DFT results

Calculations on the reaction AsH3(g) → AsH2* + H* (dissociative adsorption) at two neighbouring rebonded atoms at a step's foot (bare Si and bare Si) on clean stepped Si(001)-2×1 with rebonded SB steps (lateral cell area of 4.73 nm²) with transition-state theory on HSE06-D3(BJ)//r2SCAN+rVV10 (remark: r2SCAN+rVV10 missed its lab check on barriers; the steps were kept buckled, though a level form with spins is lower in some methods) yield a log10 of the rate of crossing the barrier in s⁻¹ (from the gas at 1 Torr, per free site, 800 °C) of 4.5, a log10 of the rate of crossing the barrier in s⁻¹ (from the gas at 1 Torr, per free site, 1000 °C) of 4.3, a log10 of the rate constant of crossing the barrier in s⁻¹ (from the adsorbed state, 400 °C) of 11.6, a log10 of the rate constant of crossing the barrier in s⁻¹ (from the adsorbed state, 600 °C) of 11.7, a log10 of the rate constant of crossing the barrier in s⁻¹ (from the adsorbed state, 800 °C) of 11.8 and a log10 of the rate constant of crossing the barrier in s⁻¹ (from the adsorbed state, 1000 °C) of 11.9.
Calculations on the reaction GeCl2(g) + H* → GeHCl2* (insertion in a surface bond) at a surface Ge atom next to Ge on 2×1-reconstructed silicon (001) surface passivated with hydrogen (lateral cell size 2.36 nm²) with transition-state theory on RPBE//r2SCAN+rVV10 (remark: not checked against measurements) yield a log10 of the rate of crossing the barrier in s⁻¹ (from the gas at 1 Torr, per free site, 400 °C) of -8.8, a log10 of the rate of crossing the barrier in s⁻¹ (from the gas at 1 Torr, per free site, 600 °C) of -6.4, a log10 of the rate of crossing the barrier in s⁻¹ (from the gas at 1 Torr, per free site, 800 °C) of -4.9 and a log10 of the rate of crossing the barrier in s⁻¹ (from the gas at 1 Torr, per free site, 1000 °C) of -3.8.